Simulation summary

compound & space group & case & expt. & functional & remark & result \\
\hline
C-type lanthanum sesquioxide & - & Sc at the La position (site 2 of 2), 1 of 16 replaced & - & DFT (LDA) & doubtful: it includes the strain energy of another functional's geometry & ΔE$_{sub}$ 0.1 eV \\
HfSiO4 & Cmmm & (010) surface, 16.4 Å film & - & DFT (PBE) & - & specific surface energy 1.2 J/m^2 \\
zirconium(IV) bromide & P2/c & - & - & DFT (LDA) & doubtful & CBM effective mass 2.56 m0 \\
Ba$_{2}$Ca$_{2}$TiRuO$_{8}$ & Amm2 & - & - & SevenNet-l3i5 (machine-learned potential) & - & mean atomic volume 14 Å^3/atom \\
PtPdSi$_{2}$ & Pmc2$_{1}$ & - & - & DFT (PBE) & - & near-Fermi-level density of states (DOS, window half-width ≈ 0.4 eV) 0.278 states/eV per atom \\
TiNb$_{2}$Al$_{9}$ & C2/m & - & - & DFT (PBE) & doubtful: it includes the strain energy of another functional's geometry & E$_{form}$ -0.4 eV atom⁻¹ \\
SiO2 & I-4 & (110) surface, 18.8 Å film & bulk SiO2 (α-quartz, P3121): band gap 8.9 eV & DFT (PBE) & - & theoretical band-gap energy 3.8 eV \\
NbMoCo$_{4}$ & F$\bar{4}$3m & Zr at the Nb position, 1 of 4 replaced & - & DFT (PBEsol) & - & near-Fermi-level density of states (DOS, window half-width ≈ 0.4 eV) 1.643 states/eV per atom; electron spin polarization in an energy window around E$_{F}$ -0.47 %; M$_{tot}$ per cell 0.402 μB; maximum atom-resolved spin moment 0.027 μB \\